| compound | space group | theory | remark | formation energy referenced to the C2/m phases of In2GaTe3 and Al2GaTe3 [meV/atom] |
|---|---|---|---|---|
| AlInGaTe3 | C2/m | PET-OMat-S (machine-learned potential) | doubtful: the cell and its end members may not have kept one structure | -3.309 |